First-principles data

AmPdH3 (space group Pm-3m)
functional: r²SCAN
local magnetic moment on Am: 6.30 μ_B

K2InMoF6 (space group Pmmn)
functional: r2SCAN+U
local magnetic moment on Mo: 1.69 μ_B

EuNpO4 (space group C2/c)
functional: r2SCAN+U
local magnetic moment on Eu: 5.98 μ_B
local magnetic moment on Np: 1.77 μ_B

Ni4CoFeS8 (space group F-43m)
functional: r²SCAN
local magnetic moment on Ni: -0.79 μ_B
local magnetic moment on Co: 1.99 μ_B
local magnetic moment on Fe: 3.06 μ_B

YSc12Al3 (space group P4/mmm)
functional: r²SCAN
local magnetic moment on Y: 0.12 μ_B

MnV2(PO4)3 (space group C2/c)
functional: r2SCAN+U
local magnetic moment on Mn: 4.34 μ_B
local magnetic moment on V: -1.19 μ_B

Cr2SnGeO8 (space group C2/m)
functional: r2SCAN+U
local magnetic moment on Cr: 1.80 μ_B

Y7Ni3 (space group P63mc)
functional: r²SCAN
local magnetic moment on Ni: 0.05 μ_B

RbCeIn2Cl6 (space group R3)
functional: r2SCAN+U
local magnetic moment on Ce: 0.99 μ_B

MnSn5Cl12 (space group C2/m)
functional: r2SCAN+U+rVV10
local magnetic moment on Mn: 4.52 μ_B

Na2VBr4 (space group Cmmm)
functional: r2SCAN+U+rVV10
local magnetic moment on V: 2.62 μ_B

Li2CaNpBr8 (space group P-1)
functional: r2SCAN+rVV10
local magnetic moment on Np: 2.96 μ_B